Computed values

crystal & case & method & remark & local s spin magnetization inside the PAW sphere [electrons] & l = 1 projected spin population in the atom's PAW augmentation sphere [electrons] \\
\hline
amorphous phase of In-Ga-Zn-O with 5:1:6 cation stoichiometry & O atom (neighbours Zn at 2.05 Å (which has 4 O), In at 2.09 Å (5 O), In at 2.19 Å (4 O); 2.15 Å from the defect) at an O vacancy (charge +1; the missing O was bonded to 4 In; nearest metals In at 1.7 Å, In at 2.2 Å, In at 2.3 Å, In at 2.4 Å and Zn at 3.7 Å) & HSE06 on r2SCAN geometries & a learned potential made the glass; it may ionize in a larger cell; this form is never the stable one in HSE06 & 0.011 & 0.053 \\